DFT results

| Crystal | Space group | Theory | Elastic constant C44 [GPa] | Elastic constant C55 [GPa] | Elastic constant C66 [GPa] | Elastic constant C15 [GPa] | Elastic constant C25 [GPa] | Elastic constant C35 [GPa] |
|---|---|---|---|---|---|---|---|---|
| KMo5O13 | P2_1 | r2SCAN+U | 43.6 | 93.0 | 43.6 | 6.9 | -9.4 | 45.4 |